Q: What does r2SCAN give for Mg3Ga4Al4 (space group Immm)?
A: The real permittivity ε′ at 633 nm is -14 and the dielectric loss factor ε″ at 633 nm wavelength is 34.

Q: What does r2SCAN give for CaCu4Al8 (space group I4/mmm)?
A: The bulk resistivity times mean free path along the axis where the product is largest is 20.2 ×10⁻¹⁶ Ω m².

Task: estimate the r2SCAN result for Sc3ZrCu2 (space group P4/mmm).
Answer: d<sub>NN</sub>(Sc–Cu) 2.80 angstrom and smallest zirconium–zirconium separation d<sub>min</sub> 3.23 angstrom

Q: What does r2SCAN give for Ni2ZnGa (space group Fm-3m)?
A: The formation energy per atom is -0.3 eV atom⁻¹.